When the initial uptake of tricarbonyl(1,3-cyclohexadiene)ruthenium with no inhibitor on amorphous Si3N4 with 4.3 NH2/nm² and 4.3 NH/nm² vs amorphous SiO2 with 4.1 OH/nm² (precursor supplied at 10 Pa) is calculated with transition-state theory on r2SCAN+rVV10 (no better than guessing on published processes) (remark: this method missed its lab check on sticking probabilities; first steps on ideal surfaces, not a film's selectivity; one patch of a glass that a learned potential made; the limits are for a further step that takes 1 s or no time; the slab has a lower form; this approach missed its lab check on selectivity; uptake on SiO2 may be too low), the lower end of the estimated range of log10 of the Si3N4 versus SiO2 uptake-rate ratio at 150 °C is -10.9, the lower end of the estimated range of log10 of the Si3N4 versus SiO2 uptake-rate ratio at 250 °C is -8.7, the lower end of the estimated range of log10 of the Si3N4 versus SiO2 uptake-rate ratio at 350 °C is -7.1, the upper limit of the common logarithm of the ratio of the uptake rate on Si3N4 to that on SiO2 at 150 °C is -3.1, the upper limit of the common logarithm of the ratio of the uptake rate on Si3N4 to that on SiO2 at 250 °C is 0.0 and the upper limit of the common logarithm of the ratio of the uptake rate on Si3N4 to that on SiO2 at 350 °C is 0.0.